formula, symmetry, system, theory, remark, result
Al3Ag3Co, R3m, -, MACE-MPA-0 (machine-learned potential), -, lowest optical phonon frequency at Γ (imaginary shown as negative) 37.15 cm-1
iron(II) selenate (FeSeO4), Pmn2_1, "(100) surface plane, film thickness 11.9 Å", DFT-HSE06, not the ground state, valence band maximum below the vacuum level 7.18 eV
AlTaN2(11-20) surface, P3m1, film thickness 6.2 Å, DFT-r2SCAN, -, computed energy band gap 0.68 eV
Fe5Si, P2/m, -, DFT-PBEsol, -, average DOS within approximately ±0.4 eV of the Fermi level 0.918 states/eV per atom; spin polarisation in the vicinity of the Fermi level 13.43 %; largest single-site spin moment (m_max) 2.204 μB
BiAgFr2Cl6, Fm-3m, "neutral francium vacancy (V_Fr), relative to the pure elements, supercell of 30 atoms", DFT-r2SCAN, -, ΔE_f 4.82 eV
Bi3SbO2S4, Cm, -, MACE-MPA-0 (machine-learned potential), doubtful: it relaxed to a cell whose proportions differ from the given one's by over 8%, formation energy per atom -0.69 eV/atom
BiSnAg4, F-43m, "neutral tin vacancy (V_Sn), relative to the pure elements, supercell of 24 atoms", DFT-HSE06, doubtful: it includes the strain energy of another functional's geometry, ΔE_f 0.47 eV
Zr2HfSrN4, R3m, -, DFT-PBEsol, -, average DOS within approximately ±0.4 eV of the Fermi level 0.239 states/eV per atom
Os7Sc4Ge6, Im-3m, "neutral osmium vacancy (V_Os) (6-fold site), relative to the pure elements, supercell of 34 atoms", revTPSS, doubtful: it includes the strain energy of another functional's geometry, ΔE_f 1.87 eV
VAu2AgSe4, P-42m, -, rSCAN, doubtful: the cell and its end members may not have kept one structure, ΔH_mix relative to Au3VSe4 (P-43m) and Ag3VSe4 (P-43m) -0.029 meV/atom
Zn2Mo3N, P4_132, "oxygen atom occupying a nitrogen lattice site (O_N), 1 in every 4 substituted", r2SCAN+D3(BJ), doubtful, energy of substitution -0.40 eV
Zr2TaFe, P4mm, "(110) surface, 8.8 Å film", PBEsol+DMFT, -, max. long-lived d moment (PM state) 0.565 μB; largest unscreened (instantaneous) d-shell local moment 1.880 μB; effective mass enhancement 1.336
beta-SeO2, Pmc21, "Nb substituting for Se (site 1 of 2), 1 in 8", r2SCAN+rVV10, -, ⟨d⟩ from the doped site to its 3 NNs 2.004 angstrom; relative variation of the volume per atom 1.449 %
potassium silver carbonate (KAgCO3), Pcca, "neutral oxygen self-interstitial (O_i), supercell size: 24 atoms", WC, -, net spin magnetisation per cell 2 μB; largest single-site spin moment (m_max) 0.722 μB
YAsO, Cm, "S substituting for O, 1 in 10", DFT-PBEsol, -, energy of substitution 4.55 eV
CrNa2KO4, I-42m, "barium atom occupying a potassium lattice site (Ba_K), 1 in every 4 substituted", DFT-r2SCAN, -, average DOS within approximately ±0.4 eV of the Fermi level 0.252 states/eV per atom; spin polarisation in the vicinity of the Fermi level 100 %; net spin magnetisation per cell 5 μB; largest single-site spin moment (m_max) 1.075 μB